Relaxed structures from a DFT study of these cases:
- atomic Cl on the Mo(100) surface; 1.3 Cl atoms/nm²
- subsurface interstitial Cl under the Mo(100) surface; 1.3 Cl atoms/nm²

They can include metastable forms, forms that only their symmetry keeps from distorting, and reference structures, such as a clean host or a free molecule. Many lattices were held, and may come from another functional. Learned potentials proposed many of the starting structures, and made any amorphous part.

A slab (1 Cl and 56 Mo atoms), relaxed in rev-vdW-DF2 with the first 16 atoms held:
57
Lattice="8.9059 0 0 0 8.9059 0 0 0 22.9" pbc="T T F"
Mo 2.227 0 5.5
Mo 6.679 0 5.5
Mo 0 2.227 5.5
Mo 4.453 2.227 5.5
Mo 2.227 4.453 5.5
Mo 6.679 4.453 5.5
Mo 0 6.679 5.5
Mo 4.453 6.679 5.5
Mo 0 0 7.074
Mo 4.453 0 7.074
Mo 2.227 2.227 7.074
Mo 6.679 2.227 7.074
Mo 0 4.453 7.074
Mo 4.453 4.453 7.074
Mo 2.227 6.679 7.074
Mo 6.679 6.679 7.074
Mo 2.226 0 8.62
Mo 0 2.23 8.624
Mo 4.454 2.229 8.626
Mo 2.227 4.449 8.624
Mo 6.679 4.451 8.626
Mo 0.001 6.679 8.621
Mo 4.453 6.68 8.621
Mo 6.679 8.905 8.62
Mo 0.001 0.001 10.216
Mo 4.453 0 10.211
Mo 2.226 2.227 10.215
Mo 6.68 2.227 10.21
Mo 0.001 4.452 10.214
Mo 4.452 4.453 10.21
Mo 2.225 6.679 10.216
Mo 6.679 6.679 10.211
Mo 0.001 2.229 11.779
Mo 4.451 2.228 11.785
Mo 2.225 4.45 11.779
Mo 6.681 4.451 11.785
Mo 4.455 6.682 11.765
Mo 8.9 6.682 11.77
Mo 2.231 8.903 11.77
Mo 6.677 8.903 11.765
Mo 0.002 0.003 13.362
Mo 4.451 0.007 13.372
Mo 2.225 2.186 13.377
Mo 6.687 2.201 13.366
Mo 0.002 4.494 13.377
Mo 4.445 4.479 13.366
Mo 2.225 6.677 13.362
Mo 6.681 6.672 13.372
Mo 4.495 2.445 14.814
Mo 8.903 2.472 14.808
Mo 2.229 4.207 14.808
Mo 6.636 4.235 14.814
Mo 4.496 6.856 14.793
Mo 6.635 8.73 14.792
Mo 0.053 6.901 14.867
Mo 2.173 8.685 14.867
Cl 1.119 7.79 16.942

A slab (1 Cl and 56 Mo atoms), relaxed in rev-vdW-DF2 with the first 16 atoms held:
57
Lattice="8.9059 0 0 0 8.9059 0 0 0 22.9" pbc="T T F"
Mo 2.227 0 5.5
Mo 6.679 0 5.5
Mo 0 2.227 5.5
Mo 4.453 2.227 5.5
Mo 2.227 4.453 5.5
Mo 6.679 4.453 5.5
Mo 0 6.679 5.5
Mo 4.453 6.679 5.5
Mo 0 0 7.074
Mo 4.453 0 7.074
Mo 2.227 2.227 7.074
Mo 6.679 2.227 7.074
Mo 0 4.453 7.074
Mo 4.453 4.453 7.074
Mo 2.227 6.679 7.074
Mo 6.679 6.679 7.074
Mo 2.226 0.001 8.621
Mo 6.679 0.002 8.618
Mo 0.001 2.226 8.621
Mo 4.452 2.226 8.621
Mo 2.226 4.452 8.621
Mo 6.679 4.451 8.618
Mo 0.002 6.679 8.618
Mo 4.451 6.679 8.618
Mo 0.002 0.001 10.216
Mo 4.451 0.001 10.216
Mo 2.227 2.227 10.222
Mo 6.679 2.226 10.224
Mo 0.001 4.451 10.216
Mo 4.451 4.451 10.216
Mo 2.226 6.679 10.224
Mo 6.679 6.679 10.199
Mo 2.226 0.007 11.767
Mo 6.679 0.022 11.762
Mo 0.007 2.226 11.767
Mo 4.446 2.226 11.767
Mo 2.227 4.446 11.767
Mo 6.679 4.431 11.763
Mo 0.022 6.679 11.762
Mo 4.431 6.679 11.763
Mo 6.679 6.679 13.245
Mo 0.002 0.002 13.386
Mo 4.451 0.002 13.386
Mo 2.227 2.227 13.406
Mo 6.68 2.226 13.414
Mo 0.002 4.451 13.386
Mo 4.451 4.451 13.386
Mo 2.226 6.68 13.414
Mo 4.481 2.225 14.768
Mo 8.881 2.224 14.767
Mo 2.225 4.481 14.768
Mo 6.677 4.621 14.815
Mo 4.621 6.677 14.816
Mo 8.739 6.677 14.815
Mo 6.677 8.739 14.815
Mo 2.225 8.881 14.767
Cl 6.68 6.68 16.503

A slab (1 Cl and 56 Mo atoms), relaxed in rev-vdW-DF2 with the first 16 atoms held:
57
Lattice="8.9059 0 0 0 8.9059 0 0 0 22.9" pbc="T T F"
Mo 2.227 0 5.5
Mo 6.679 0 5.5
Mo 0 2.227 5.5
Mo 4.453 2.227 5.5
Mo 2.227 4.453 5.5
Mo 6.679 4.453 5.5
Mo 0 6.679 5.5
Mo 4.453 6.679 5.5
Mo 0 0 7.074
Mo 4.453 0 7.074
Mo 2.227 2.227 7.074
Mo 6.679 2.227 7.074
Mo 0 4.453 7.074
Mo 4.453 4.453 7.074
Mo 2.227 6.679 7.074
Mo 6.679 6.679 7.074
Mo 0.002 2.226 8.616
Mo 4.451 2.226 8.621
Mo 2.225 4.455 8.62
Mo 6.679 4.454 8.621
Mo 0.003 6.679 8.62
Mo 4.454 6.679 8.627
Mo 2.225 8.904 8.619
Mo 6.679 8.904 8.621
Mo 2.227 2.227 10.222
Mo 6.678 2.226 10.202
Mo 0.001 4.455 10.217
Mo 4.452 4.455 10.214
Mo 2.229 6.679 10.224
Mo 6.679 6.679 10.218
Mo 0.001 8.904 10.217
Mo 4.452 8.904 10.214
Mo 0.016 2.227 11.756
Mo 4.427 2.227 11.767
Mo 2.221 4.456 11.762
Mo 6.68 4.468 11.769
Mo 0.016 6.679 11.762
Mo 4.449 6.679 11.784
Mo 2.222 8.903 11.762
Mo 6.68 8.89 11.769
Mo 6.681 2.227 13.259
Mo 0.003 0.011 13.395
Mo 2.227 2.226 13.411
Mo 0.003 4.442 13.395
Mo 4.432 4.457 13.375
Mo 2.233 6.679 13.412
Mo 6.725 6.679 13.384
Mo 4.432 8.901 13.374
Mo 2.168 0.015 14.766
Mo 6.498 0.105 14.844
Mo 4.675 2.227 14.828
Mo 8.783 2.227 14.794
Mo 6.498 4.347 14.845
Mo 2.168 4.435 14.767
Mo 0.067 6.681 14.769
Mo 4.714 6.68 14.816
Cl 6.771 2.227 16.512

A slab (1 Cl and 56 Mo atoms), relaxed in rev-vdW-DF2 with the first 16 atoms held:
57
Lattice="8.9059 0 0 0 8.9059 0 0 0 22.9" pbc="T T F"
Mo 2.227 0 5.5
Mo 6.679 0 5.5
Mo 0 2.227 5.5
Mo 4.453 2.227 5.5
Mo 2.227 4.453 5.5
Mo 6.679 4.453 5.5
Mo 0 6.679 5.5
Mo 4.453 6.679 5.5
Mo 0 0 7.074
Mo 4.453 0 7.074
Mo 2.227 2.227 7.074
Mo 6.679 2.227 7.074
Mo 0 4.453 7.074
Mo 4.453 4.453 7.074
Mo 2.227 6.679 7.074
Mo 6.679 6.679 7.074
Mo 2.227 0 8.619
Mo 6.681 0.001 8.621
Mo 4.452 2.226 8.624
Mo 8.905 2.227 8.621
Mo 2.228 4.452 8.621
Mo 6.681 4.453 8.625
Mo 0 6.68 8.62
Mo 4.451 6.678 8.621
Mo 0.001 0.001 10.217
Mo 2.226 2.226 10.212
Mo 6.679 2.227 10.213
Mo 0 4.453 10.212
Mo 4.454 4.452 10.213
Mo 2.226 6.678 10.216
Mo 6.679 6.68 10.213
Mo 4.453 8.905 10.213
Mo 6.671 0.001 11.763
Mo 4.448 2.217 11.777
Mo 8.899 2.232 11.768
Mo 2.235 4.448 11.767
Mo 6.684 4.462 11.779
Mo 4.461 6.678 11.761
Mo 8.901 6.681 11.776
Mo 2.232 8.903 11.773
Mo 8.904 0.011 13.362
Mo 2.203 2.214 13.365
Mo 6.657 2.231 13.374
Mo 4.474 4.448 13.376
Mo 0.026 4.465 13.366
Mo 2.231 6.669 13.363
Mo 6.665 6.695 13.387
Mo 4.466 8.89 13.386
Mo 6.825 0.035 14.783
Mo 4.25 2.162 14.809
Mo 8.715 2.308 14.799
Mo 2.411 4.37 14.796
Mo 6.887 4.509 14.81
Mo 4.323 6.64 14.779
Mo 8.825 6.703 14.841
Mo 2.301 8.883 14.838
Cl 1.107 7.805 16.764

A slab (1 Cl and 56 Mo atoms), relaxed in rev-vdW-DF2 with the first 16 atoms held:
57
Lattice="8.9059 0 0 0 8.9059 0 0 0 22.9" pbc="T T F"
Mo 2.227 0 5.5
Mo 6.679 0 5.5
Mo 0 2.227 5.5
Mo 4.453 2.227 5.5
Mo 2.227 4.453 5.5
Mo 6.679 4.453 5.5
Mo 0 6.679 5.5
Mo 4.453 6.679 5.5
Mo 0 0 7.074
Mo 4.453 0 7.074
Mo 2.227 2.227 7.074
Mo 6.679 2.227 7.074
Mo 0 4.453 7.074
Mo 4.453 4.453 7.074
Mo 2.227 6.679 7.074
Mo 6.679 6.679 7.074
Mo 2.241 0.002 8.628
Mo 6.669 0.002 8.622
Mo 0.002 2.24 8.627
Mo 4.452 2.23 8.629
Mo 2.23 4.452 8.63
Mo 6.676 4.451 8.628
Mo 0.002 6.669 8.623
Mo 4.451 6.676 8.628
Mo 0.001 0.001 10.059
Mo 4.456 0.003 10.199
Mo 2.227 2.227 10.242
Mo 6.681 2.227 10.231
Mo 0.003 4.456 10.199
Mo 4.451 4.452 10.218
Mo 2.226 6.681 10.233
Mo 6.674 6.674 10.208
Mo 2.261 0.004 11.829
Mo 4.452 2.239 11.792
Mo 0.004 2.26 11.827
Mo 6.668 4.44 11.784
Mo 2.239 4.453 11.793
Mo 4.439 6.668 11.785
Mo 8.905 6.672 11.802
Mo 6.675 8.905 11.8
Cl 0.011 0.01 12.717
Mo 4.483 0.009 13.321
Mo 0.01 4.479 13.322
Mo 4.43 4.434 13.414
Mo 6.634 6.634 13.379
Mo 6.665 2.216 13.482
Mo 2.214 6.669 13.497
Mo 2.224 2.224 13.551
Mo 4.437 2.229 14.815
Mo 2.226 4.439 14.815
Mo 6.786 4.424 14.825
Mo 4.43 6.786 14.828
Mo 8.739 6.535 14.945
Mo 6.553 8.752 14.936
Mo 0.14 0.116 14.988
Mo 8.849 2.657 15.041
Mo 2.683 8.86 15.054

A slab (1 Cl and 56 Mo atoms), relaxed in rev-vdW-DF2 with the first 16 atoms held:
57
Lattice="8.9059 0 0 0 8.9059 0 0 0 22.9" pbc="T T F"
Mo 2.227 0 5.5
Mo 6.679 0 5.5
Mo 0 2.227 5.5
Mo 4.453 2.227 5.5
Mo 2.227 4.453 5.5
Mo 6.679 4.453 5.5
Mo 0 6.679 5.5
Mo 4.453 6.679 5.5
Mo 0 0 7.074
Mo 4.453 0 7.074
Mo 2.227 2.227 7.074
Mo 6.679 2.227 7.074
Mo 0 4.453 7.074
Mo 4.453 4.453 7.074
Mo 2.227 6.679 7.074
Mo 6.679 6.679 7.074
Mo 6.688 4.453 8.497
Mo 2.212 0.015 8.648
Mo 0.004 2.219 8.631
Mo 4.406 2.213 8.615
Mo 2.303 4.467 8.62
Mo 0.012 6.727 8.619
Mo 6.665 8.831 8.621
Mo 4.454 6.677 8.664
Mo 8.883 0.013 10.242
Mo 6.488 1.916 10.171
Mo 2.21 2.242 10.249
Mo 0.301 4.633 10.158
Mo 4.43 4.48 10.28
Mo 2.233 6.749 10.259
Mo 6.649 6.711 10.282
Mo 4.38 8.887 10.267
Cl 7.189 3.933 10.697
Mo 2.162 0.055 11.826
Mo 8.884 2.236 11.82
Mo 4.36 2.306 11.888
Mo 2.249 4.513 11.859
Mo 4.368 6.755 11.903
Mo 8.807 6.764 11.903
Mo 6.617 8.9 11.894
Mo 6.347 4.845 12.496
Mo 0.012 4.525 13.427
Mo 4.359 0.078 13.457
Mo 8.858 0.066 13.46
Mo 2.162 2.3 13.458
Mo 6.548 2.295 13.458
Mo 2.131 6.756 13.452
Mo 4.233 4.541 13.743
Mo 6.529 6.938 13.782
Mo 2.266 0.163 14.89
Mo 4.339 2.163 14.924
Mo 8.615 2.325 14.886
Mo 2.053 4.506 14.921
Mo 8.755 6.71 14.942
Mo 6.81 0.245 14.967
Mo 4.063 6.843 15.006
Mo 7.016 4.51 15.056

A slab (1 Cl and 56 Mo atoms), relaxed in rev-vdW-DF2 with the first 16 atoms held:
57
Lattice="8.9059 0 0 0 8.9059 0 0 0 22.9" pbc="T T F"
Mo 2.227 0 5.5
Mo 6.679 0 5.5
Mo 0 2.227 5.5
Mo 4.453 2.227 5.5
Mo 2.227 4.453 5.5
Mo 6.679 4.453 5.5
Mo 0 6.679 5.5
Mo 4.453 6.679 5.5
Mo 0 0 7.074
Mo 4.453 0 7.074
Mo 2.227 2.227 7.074
Mo 6.679 2.227 7.074
Mo 0 4.453 7.074
Mo 4.453 4.453 7.074
Mo 2.227 6.679 7.074
Mo 6.679 6.679 7.074
Mo 4.453 6.679 8.546
Mo 2.224 0.003 8.626
Mo 6.683 0.003 8.63
Mo 0 2.227 8.623
Mo 4.453 2.227 8.628
Mo 2.224 4.45 8.626
Mo 6.683 4.45 8.63
Mo 0.003 6.679 8.629
Mo 0.003 0.005 10.212
Mo 4.451 0.011 10.224
Mo 2.223 2.227 10.218
Mo 6.68 2.226 10.201
Mo 0.003 4.448 10.212
Mo 4.451 4.442 10.224
Mo 2.213 6.679 10.226
Mo 6.686 6.679 10.203
Cl 4.471 6.68 11.301
Mo 2.188 0.043 11.803
Mo 6.717 0.062 11.809
Mo 0.009 2.226 11.773
Mo 4.441 2.227 11.759
Mo 2.188 4.41 11.803
Mo 6.717 4.391 11.809
Mo 0.005 6.679 11.774
Mo 6.689 6.68 13.301
Mo 0.014 0.025 13.418
Mo 4.45 0.045 13.385
Mo 6.683 2.227 13.409
Mo 0.014 4.428 13.418
Mo 4.45 4.408 13.385
Mo 2.213 6.679 13.387
Mo 2.221 2.226 13.452
Mo 4.503 2.226 14.777
Mo 8.808 2.226 14.796
Mo 2.261 4.571 14.763
Mo 6.657 4.567 14.841
Mo 4.535 6.679 14.846
Mo 8.786 6.679 14.821
Mo 2.261 8.788 14.763
Mo 6.657 8.792 14.841
Mo 6.588 6.679 16.235

A slab (1 Cl and 56 Mo atoms), relaxed in rev-vdW-DF2 with the first 16 atoms held:
57
Lattice="8.9059 0 0 0 8.9059 0 0 0 22.9" pbc="T T F"
Mo 2.227 0 5.5
Mo 6.679 0 5.5
Mo 0 2.227 5.5
Mo 4.453 2.227 5.5
Mo 2.227 4.453 5.5
Mo 6.679 4.453 5.5
Mo 0 6.679 5.5
Mo 4.453 6.679 5.5
Mo 0 0 7.074
Mo 4.453 0 7.074
Mo 2.227 2.227 7.074
Mo 6.679 2.227 7.074
Mo 0 4.453 7.074
Mo 4.453 4.453 7.074
Mo 2.227 6.679 7.074
Mo 6.679 6.679 7.074
Mo 0.01 2.226 8.627
Mo 4.439 2.227 8.627
Mo 2.227 4.457 8.634
Mo 6.675 4.464 8.628
Mo 4.453 6.679 8.636
Mo 8.902 6.679 8.63
Mo 2.227 8.902 8.631
Mo 6.674 8.894 8.627
Mo 6.677 2.226 10.061
Mo 2.234 2.227 10.208
Mo 0.004 4.458 10.207
Mo 4.449 4.456 10.237
Mo 2.232 6.679 10.217
Mo 6.673 6.68 10.217
Mo 0.004 8.9 10.208
Mo 4.449 8.903 10.239
Mo 0.015 2.225 11.772
Mo 4.42 2.222 11.806
Mo 2.243 4.466 11.785
Mo 6.666 4.5 11.823
Mo 4.447 6.68 11.805
Mo 8.89 6.678 11.79
Mo 2.241 8.891 11.775
Mo 6.668 8.859 11.822
Cl 6.709 2.228 12.579
Mo 2.204 2.225 13.353
Mo 0.074 4.465 13.376
Mo 2.251 6.689 13.381
Mo 6.623 6.681 13.394
Mo 0.076 8.89 13.378
Mo 4.413 0.025 13.576
Mo 4.414 4.418 13.57
Mo 5.646 2.216 14.621
Mo 8.715 2.219 14.759
Mo 4.446 6.647 14.818
Mo 6.97 4.502 14.922
Mo 2.196 4.648 14.884
Mo 8.685 6.654 14.857
Mo 2.201 8.755 14.873
Mo 6.992 8.866 14.929
Mo 3.27 2.27 15.533

A slab (1 Cl and 56 Mo atoms), relaxed in rev-vdW-DF2 with the first 16 atoms held:
57
Lattice="8.9059 0 0 0 8.9059 0 0 0 22.9" pbc="T T F"
Mo 2.227 0 5.5
Mo 6.679 0 5.5
Mo 0 2.227 5.5
Mo 4.453 2.227 5.5
Mo 2.227 4.453 5.5
Mo 6.679 4.453 5.5
Mo 0 6.679 5.5
Mo 4.453 6.679 5.5
Mo 0 0 7.074
Mo 4.453 0 7.074
Mo 2.227 2.227 7.074
Mo 6.679 2.227 7.074
Mo 0 4.453 7.074
Mo 4.453 4.453 7.074
Mo 2.227 6.679 7.074
Mo 6.679 6.679 7.074
Mo 2.217 0.011 8.632
Mo 0.004 2.223 8.632
Mo 4.449 2.208 8.642
Mo 2.256 4.448 8.627
Mo 6.656 4.475 8.587
Mo 0.007 6.686 8.633
Mo 4.45 6.693 8.626
Mo 6.681 8.874 8.639
Mo 4.422 4.449 10.14
Mo 4.433 0.015 10.213
Mo 8.903 0.008 10.22
Mo 6.621 2.176 10.173
Mo 0.11 4.523 10.165
Mo 2.223 6.685 10.212
Mo 6.688 6.66 10.232
Mo 2.227 2.24 10.263
Cl 7.365 3.857 11.604
Mo 4.405 6.767 11.715
Mo 6.672 0.041 11.801
Mo 0.081 2.124 11.837
Mo 0.024 6.748 11.818
Mo 2.199 8.899 11.783
Mo 4.372 2.175 11.904
Mo 2.341 4.457 11.929
Mo 5.459 4.605 12.586
Mo 0.003 4.47 13.376
Mo 2.241 6.685 13.42
Mo 6.716 6.801 13.369
Mo 4.421 8.82 13.372
Mo 0.007 0.018 13.462
Mo 2.191 2.179 13.536
Mo 6.596 2.169 13.632
Mo 4.155 3.859 14.468
Mo 4.49 6.423 14.747
Mo 8.871 2.284 14.834
Mo 6.737 0.018 14.891
Mo 8.837 6.511 14.902
Mo 2.166 8.899 14.851
Mo 1.862 4.777 15.098
Mo 6.831 4.809 15.057
Mo 4.489 1.523 15.251
